Simulation summary

Cu5GaSi2Se8 (P1), (11-1) face
functional: DFT-r2SCAN
remark: may be polar
γ_surf: 0.39 J/m^2

Sc5Te8 (C2/m), (001) face
functional: r²SCAN+rVV10
γ_surf: 0.59 J/m^2

CdIn3GeN5 (P21), (100) face
functional: DFT-r2SCAN
γ_surf: 1.48 J/m^2

Bi2S (P-3m1), (0001) face
functional: DFT-r2SCAN
γ_surf: 0.04 J/m^2

MnSbS2Br (C2/m), (101) face
functional: r²SCAN+U+rVV10
γ_surf: 0.35 J/m^2

Nd3Cu4Ge4 (Immm), (114) face
functional: DFT-r2SCAN
γ_surf: 1.22 J/m^2

Os3AlSi2 (P-3m1), (11-20) face
functional: DFT-r2SCAN
γ_surf: 2.17 J/m^2

CdS2 (P21/c), (001) face
functional: r²SCAN+rVV10
γ_surf: 0.57 J/m^2

CsLuO2 (R-3m), (10-14) surface
functional: r²SCAN+rVV10
γ_surf: 0.55 J/m^2

NaCu4Cd2ZnGa4 (P4/mbm), (301) face
functional: DFT-r2SCAN
γ_surf: 0.86 J/m^2

NiZn2 (P-62m), (11-21) face, non-spin-polarized
functional: DFT-r2SCAN
γ_surf: 1.32 J/m^2

HoPd2Pb (Fm-3m), (110) face
functional: DFT-r2SCAN
γ_surf: 1.01 J/m^2

TaNb38O40 (P1), (110) face
functional: DFT-r2SCAN
γ_surf: 1.74 J/m^2

Ba2InPaO6 (R-3), (01-12) face
functional: DFT-r2SCAN
γ_surf: 1.00 J/m^2

Li7AgGa8Te16 (P-4), (112) face
functional: DFT-r2SCAN
γ_surf: 0.36 J/m^2

Sc2GeN (P63/mmc), (20-21) face
functional: DFT-r2SCAN
γ_surf: 1.40 J/m^2

Be2InSi2N5 (C2), (011) face
functional: DFT-r2SCAN
remark: may be polar
γ_surf: 2.45 J/m^2

C14 HfAl2, (20-21) face
functional: DFT-r2SCAN
γ_surf: 1.78 J/m^2

HgGaF5 (C2/c), (110) face
functional: r²SCAN+rVV10
γ_surf: 0.48 J/m^2

Cd4ZnBe3S8 (P-4), (102) face
functional: r²SCAN+rVV10
γ_surf: 0.66 J/m^2

Zr3AlSi5 (Cmcm), (021) face
functional: DFT-r2SCAN
γ_surf: 1.62 J/m^2

SrTa2Se4 (Pbcm), (010) surface
functional: r²SCAN+rVV10
γ_surf: 0.87 J/m^2

TiTa3Si2 (F222), (131) face
functional: DFT-r2SCAN
γ_surf: 2.68 J/m^2

DyGaO3 (Pnma), (121) surface
functional: DFT-r2SCAN
γ_surf: 1.46 J/m^2

LiBi3O8 (Immm), (211) face
functional: r²SCAN+rVV10
γ_surf: 0.77 J/m^2

Ba4Mo14N21 (P-6), (0001) face
functional: DFT-r2SCAN
γ_surf: 0.96 J/m^2

Tl8TiO6 (R-3), (3-1-21) face
functional: r²SCAN+rVV10
γ_surf: 0.34 J/m^2

W4ReB2P (I4/mcm), (105) face
functional: DFT-r2SCAN
γ_surf: 2.61 J/m^2

gamma-brass (Cu5Zn8), (100) face
functional: DFT-r2SCAN
γ_surf: 1.49 J/m^2

SrIr2 (Fd-3m), (111) face
functional: DFT-r2SCAN
γ_surf: 1.27 J/m^2

BaMgAl4CSe6 (F-43m), (111) face
functional: DFT-r2SCAN
remark: may be polar
γ_surf: 0.77 J/m^2

InAlO3 (R3c), (01-12) face
functional: DFT-r2SCAN
remark: may be polar
γ_surf: 1.68 J/m^2